{"compound": "Y4PuSe5", "space_group": "Immm", "method": "r2SCAN meta-GGA", "worst-axis ρ0λ [×10⁻¹⁶ Ω m²]": 22.8}
{"compound": "tetragonal LaAgSn₂", "space_group": "P4/nmm", "method": "r2SCAN meta-GGA", "colour parameter L*": 76, "color coordinate a*": 0.00, "b* value": 2, "C*": 2}
{"compound": "RaZrN2", "space_group": "P4/nmm", "method": "r2SCAN meta-GGA", "mean net atomic charge of Ra from Bader analysis [e]": 1.42, "mean net atomic charge of Zr from Bader analysis [e]": 2.21, "mean net atomic charge of N from Bader analysis [e]": -1.82}
{"compound": "monoclinic Cs₂Pb₂NpS₆", "space_group": "C2/m", "method": "r2SCAN+rVV10", "energy offset ΔE to the next same-spin valence band [eV]": 0.08}
{"compound": "tetragonal SrCeTi₂O₆", "space_group": "I-42m", "method": "r2SCAN+U", "magnetic moment per atom [μ_B/atom]": 0.00}
{"compound": "HfNiZn", "space_group": "P-62m", "method": "r2SCAN meta-GGA", "bulk modulus K [GPa]": 154}
{"compound": "orthorhombic Zr₄BN₂", "space_group": "Cmcm", "method": "r2SCAN meta-GGA", "interband contribution to ε2 at 3 eV": 12, "interband contribution to ε2 at 5 eV": 8.4}
{"compound": "BaSrMnS3", "space_group": "Pnma", "method": "r2SCAN+rVV10", "CBM effective mass [m_0]": 0.70}
{"compound": "hexagonal HfCrC", "space_group": "P-62m", "method": "r2SCAN meta-GGA", "worst-axis ρ0λ [×10⁻¹⁶ Ω m²]": 61.4, "spin polarisation of the current [%]": -34}
{"compound": "Ru2SiB2", "space_group": "I4/mmm", "method": "r2SCAN meta-GGA", "electron occupation of the 4d subshell per ruthenium atom": 7.3, "mean energy of the filled ruthenium 4d states measured from the Fermi level [eV]": -4.21, "electron occupation of the 3p subshell per silicon atom": 2.6, "mean energy of the filled silicon 3p states measured from the Fermi level [eV]": -5.49, "electron occupation of the 2p subshell per boron atom": 2.3, "mean energy of the filled boron 2p states measured from the Fermi level [eV]": -5.66}
{"compound": "orthorhombic Na₅FeCl₈", "space_group": "Cmmm", "method": "r2SCAN+U+rVV10 shifted to the HSE06 gap", "E_onset (direct absorption, α = 1/μm) [eV]": 3.43, "calculated excess of the optical onset over the energy gap [eV]": 0.19, "E_onset (direct absorption, α = 10/μm) [eV]": 3.53, "direct-transition absorption coefficient α(589 nm) [per μm]": 0.00, "ideal solar cell efficiency η (thickness L = 0.5 μm, direct absorption) [%]": 1.8}
{"compound": "monoclinic Tl₂Cu₂Zr₃S₈", "space_group": "C2/m", "method": "r2SCAN meta-GGA", "dNN(Cu–S) [Å]": 2.28, "dNN(Zr–S) [Å]": 2.56, "dNN(Tl–S) [Å]": 3.21}
{"compound": "CaAuAl2", "space_group": "Cmcm", "method": "r2SCAN meta-GGA", "ΔHf [eV per atom]": -0.62}
{"compound": "monoclinic Sr₃Al₂Sb₄", "space_group": "C2/m", "method": "r2SCAN+rVV10", "electron occupation of the 3p subshell per aluminum atom": 1.9, "electron occupation of the 5s subshell per antimony atom": 1.6, "mean energy of the filled antimony 5s states measured from the Fermi level [eV]": -9.20, "electron occupation of the 5p subshell per antimony atom": 4.3, "mean energy of the filled antimony 5p states measured from the Fermi level [eV]": -2.32}
{"compound": "cubic ScNi₄Pt", "space_group": "F-43m", "method": "r2SCAN meta-GGA", "electron occupation of the 3d subshell per scandium atom": 1.9, "mean energy of the filled scandium 3d states measured from the Fermi level [eV]": -2.50, "electron occupation of the 3d subshell per nickel atom": 8.8, "mean energy of the filled nickel 3d states measured from the Fermi level [eV]": -1.89, "electron occupation of the 5d subshell per platinum atom": 9.1, "mean energy of the filled platinum 5d states measured from the Fermi level [eV]": -3.31}
{"compound": "RbGaAl2Br8", "space_group": "R-3", "method": "r2SCAN+rVV10 shifted to the HSE06 gap", "no(589 nm)": 1.89, "refractive index for 589 nm light polarised parallel to the c-axis": 1.88}